Simulation summary

Calculations on CsCuIBr₆ [P1] with r²SCAN+rVV10 yield an E(VB) − E(VB−1) in the spin channel of the valence-band maximum of 0.02 eV.